r2SCAN+rVV10//rev-vdW-DF2 run on NH(ads) on tetragonal MoSi2(112), Si termination, 1.24 nm² surface supercell (remark: not checked against measurements; the surface itself rearranges) finished: adsorbate formation energy averaged over the layer, 7.3 nm⁻², with chemical potentials set by NH3(g) and H2(g) = -0.55 eV, adsorbate formation energy averaged over the layer, 9.7 nm⁻², with chemical potentials set by NH3(g) and H2(g) = -0.49 eV, adsorbate formation energy averaged over the layer, 12.1 nm⁻², with chemical potentials set by NH3(g) and H2(g) = -0.43 eV, adsorbate formation energy averaged over the layer, 16.9 nm⁻², with chemical potentials set by NH3(g) and H2(g) = -0.09 eV